Within RPBE, a 5-atom Cu cluster on TiN(111) terminated by a complete NH layer at the positions of the next N layer (unreacted with the surface) (remark: the same calculation in r2SCAN+rVV10 missed its lab check; a lower flat form between the capping groups may have been missed; an idealized termination) is found to have an energy of the heaped or upright form less the flat-lying form of -0.64 eV.

a 6-atom rhodium nucleus on the clean GaN(101̄0) surface (unreacted with the surface) was studied in DFT (PBEsol) (remark: the same calculation in r2SCAN+rVV10 missed its lab check; a larger cell may hold a lower, longer shape; the flat form isn't level), where its energy of the heaped or upright form less the flat-lying form equals 0.26 eV.

an adsorbed aluminum cluster of 6 atoms on the clean Ta-terminated θ-TaN(0001) surface (unreacted with the surface) was studied in RPBE (remark: the same calculation in r2SCAN+rVV10 missed its lab check), where its energy of the heaped or upright form less the flat-lying form equals 1.61 eV.

Rh_4/α-cristobalite SiO₂(101), F coverage 4.9 per nm² (unreacted with the surface) was studied in r2SCAN+rVV10 (remark: this method missed its lab check; rests on an intact structure that is metastable against reacting with the surface; the flat form isn't level), where its energy of the heaped or upright form less the flat-lying form equals -0.47 eV.

Within rev-vdW-DF2, Au_5/graphene (unreacted with the surface) (remark: the same calculation in r2SCAN+rVV10 missed its lab check; a larger cell may hold a lower, longer shape) is found to have an energy of the heaped or upright form less the flat-lying form of -0.01 eV.

Within r2SCAN+rVV10, 5-atom iridium cluster on the (100) surface of copper (unreacted with the surface) (remark: this method missed its lab check; a larger cell may hold a lower, longer shape) is found to have an energy of the heaped or upright form less the flat-lying form of 0.76 eV.

6-atom silver cluster on the (111) surface of silicon, each top Si atom capped by one H (unreacted with the surface) was studied in rev-vdW-DF2 (remark: the same calculation in r2SCAN+rVV10 missed its lab check; a larger cell may hold a lower, longer shape; rests on an intact structure that is metastable against reacting with the surface), where its energy of the heaped or upright form less the flat-lying form equals 0.00 eV.

Within r2SCAN+rVV10, a 5-atom Al cluster on monolayer WS2 (unreacted with the surface) (remark: this method missed its lab check; a larger cell may hold a lower, longer shape) is found to have an energy of the heaped or upright form less the flat-lying form of 0.01 eV.